DFT results

tetragonal Rh5Cu(101) slab (P4/mmm), 7.8 Å film by r²SCAN+SOC (remark: doubtful: it includes the strain energy of another functional's geometry) → E_surf 2.43 J m-2
monoclinic ordered AlP0.6As0.4(100) slab (C2), 4.4 Å film by PBEsol → E_surf 1.23 J m-2